Computed values

| crystal | symmetry | system | functional | result |
|---|---|---|---|---|
| TiN | Fm-3m | added Nb atom, having taken the site of one Ti, which it pushed off | r2SCAN | Nb Bader charge 1.79 e; magnetic moment on the Nb atom 0 Bohr magnetons; V_rel 23.8 Å3; nearest Nb–N separation 2.17 Å |
| tantalum carbide | Fm-3m | Nb_i | r2SCAN | Nb Bader charge 0.99 e; magnetic moment on the Nb atom 0 Bohr magnetons; V_rel 28.5 Å3; nearest Nb–C separation 2.02 Å; nearest Nb–Ta separation 2.25 Å |